DFT results

* In3Ga2AsSb4 [Imm2], (100) surface, 4.4 Å film: HSE electron affinity 3.77 eV